Computed values

r2SCANh run on Al15Mg24AsN32 (P1, #1) finished: formation energy per atom = -1.1 eV/atom
r2SCAN run on TaTi2O6 (P-31m, #162) finished: formation energy per atom = -3.2 eV/atom